Calculations on the reactant complex of the gas-phase abstraction Rh(MeCp)(chd) + Br → Rh(cyclo[C(CH2)CHCHCHCH])(chd) + HBr (doublet; chd: 1,3-cyclohexadiene) with ωB97M-V//ωB97X-D3(BJ) (remark: not checked against measurements) yield an enthalpy minus the summed enthalpies of the isolated reactants, all at 298 K of -95.0 kJ mol⁻¹.
Calculations on the etch step *RuO2F + *F → RuO2F2(g) (the Ru is an adatom, and takes F from the terrace) on Ru(10-10) whose terrace holds 1.1 F atoms per nm² (in-plane supercell area: 0.92 nm2) with r2SCAN+rVV10 (remark: not checked against measurements; a higher saddle may lie on the way; its electronic state is in doubt; r2SCAN+rVV10's magnetism here may be an artefact) yield an activation energy of the reverse reaction, measured from the adsorbed products of 0.25 eV.
Calculations on the reaction Si-O + HCl → Si-Cl + H-O of one molecule with one Si-O bond in densified amorphous SiO2 (at one 1.65 Å bond picked for a low product, with the attacked Si bonded to 4 O, and the leaving O to 2 Si at an angle of 123° to the bond) with r2SCAN on r2SCAN+rVV10 geometries (remark: barely checked against measurements; the glass is a bond-switching model; probably about 0.2 eV too low, to judge by coupled cluster on molecules) yield an ETS (vs. free gas + empty glass) of 1.44 eV and an Ea (from the molecule's lowest state next to the bond) of 0.60 eV.
With ωB97X-D3(BJ), we obtain for an intermediate of the gas-phase protolysis Pt(MeCp)(CH3)2Cl + HCl → Pt(MeCp)(CH3)Cl2 + CH4 (spin multiplicity 1, reacting bonds limited to the existing Pt-C and the new H-C) an entropy with respect to the infinitely separated reactants (298 K, 1 bar) of -141.7 J/(mol K), a bond length d_Pt–H of the additional bond between the two reacting species of 1.92 Å, an order of the additional platinum-hydrogen bond between the two reacting species from Mayer analysis of 0.20 and a net Hirshfeld charge on the first reactant moiety of 0.58 e.